crystal  space group  case  functional  computed energy band gap [eV]
BaTe2  I4/mcm  -  DFT-PBEsol  0.27
AuScGe  F-43m, #216  -  DFT-PBEsol  0.30
HfBi<sub>2</sub>PbO<sub>6</sub>  R32, #155  at 6 GPa  DFT-HSE06  1.60
TaSnS<sub>4</sub>  P3m1, #156  -  DFT-r2SCAN  0.00